Simulation summary

## solid Fe(hfac)2, molecular crystal, space group C2/c, 4 formula units per primitive cell, an ordered model of a disordered crystal
rev-vdW-DF2 results
mean Fe-O bond length: 1.945 Å
shortest intermolecular O-O contact: 2.81 Å
shortest intermolecular F-H contact: 2.54 Å
shortest intermolecular F-F contact: 2.81 Å
shortest intermolecular Fe-Fe contact: 2.88 Å